According to HSE, the (0 0 1) surface plane of C$_2$OTi$_4$ (C2/m, No. 12) (film 13.9 angstroms in thickness) has a density of states within about 0.2 eV of the Fermi level of 0.364 states/eV per atom.

At the mBEEF level, the (1 1 0) surface plane of Co$_3$Ni$_2$Si$_5$ (P4/mmm, No. 123) (film 7.9 angstroms in thickness) shows a density of states within about 0.2 eV of the Fermi level of 0.521 states/eV per atom.

According to r2SCAN+SOC, the (1 0 0) surface plane of AgGa$_2$La$_8$ (C2/m, No. 12) (film 18.1 angstroms in thickness) has a density of states within about 0.2 eV of the Fermi level of 1.127 states/eV per atom.

According to GGA-PBEsol, the (1 1 0) surface plane of Ni$_3$Se$_4$Te$_2$ (C2/m, No. 12) (film 7.2 angstroms in thickness) has a density of states within about 0.2 eV of the Fermi level of 0.577 states/eV per atom.

According to HSE, the (10-10) surface plane of AlMgY (P-62m, No. 189) (film 6.3 angstroms in thickness) has a density of states within about 0.2 eV of the Fermi level of 0.720 states/eV per atom.

At the r2SCAN-L level, the (1 1 0) surface plane of GaNiSc$_2$ (P4/mmm, No. 123) (film 6.8 angstroms in thickness) (remark: doubtful) shows a density of states within about 0.2 eV of the Fermi level of 0.740 states/eV per atom.

According to BEEF-vdW, PtRuW$_2$ (I4/mmm, No. 139) has a density of states within about 0.2 eV of the Fermi level of 0.466 states/eV per atom and a mean Fermi velocity of 6.726 10⁵ m/s.

According to vdW-DF3-opt1, the (1 0 0) surface plane of GeHfV (P4/nmm, No. 129) (film 11.0 angstroms in thickness) has a density of states within about 0.2 eV of the Fermi level of 0.766 states/eV per atom.